Simulation summary

palladium copper silicide Pd₈CuSi₂ in Immm; DFT (r2SCAN); interband ε2 at 3 eV 11; interband ε2 at 5 eV 5.0
SrMg4In in Pmma; DFT (r2SCAN); interband ε2 at 3 eV 6.5; interband ε2 at 5 eV 1.9
LaIrC2 in Amm2; DFT (r2SCAN); interband ε2 at 3 eV 11; interband ε2 at 5 eV 7.0
scandium ruthenium silicide Sc₂RuSi₂ in P4/mbm; DFT (r2SCAN); interband ε2 at 0.5 eV 41; interband ε2 at 0.75 eV 21; interband ε2 at 1 eV 20; interband ε2 at 1.25 eV 19; interband ε2 at 1.5 eV 14; interband ε2 at 2 eV 19
titanium tin nitride Ti₃SnN₂ in P6₃/mmc; DFT (r2SCAN); interband ε2 at 0.5 eV 72; interband ε2 at 0.75 eV 68; interband ε2 at 1 eV 44; interband ε2 at 1.25 eV 54; interband ε2 at 1.5 eV 30; interband ε2 at 2 eV 21
Ti₃Sn intermetallic in Pm3̄m; DFT (r2SCAN); interband ε2 at 3 eV 10; interband ε2 at 5 eV 6.7
CaMg₄Rh₂ intermetallic in P4₂/mnm; DFT (r2SCAN); interband ε2 at 3 eV 10; interband ε2 at 5 eV 2.6
Sr₂MgCuZn₂ intermetallic in Ibam; DFT (r2SCAN); interband ε2 at 0.5 eV 67; interband ε2 at 0.75 eV 40; interband ε2 at 1 eV 33; interband ε2 at 1.25 eV 26; interband ε2 at 1.5 eV 21; interband ε2 at 2 eV 14